We ran r²SCAN on CoGe2 (Cmce) and found that its theoretical band gap is 0.00 eV. In experiments on CoGe2 (phase not stated), the band gap is 0 eV (metallic, no gap).

When NaBa2TcH6 (Fm-3m, No. 225) is calculated with GGA-PBEsol, the net magnetic moment μ is 0.00 μ_B/atom.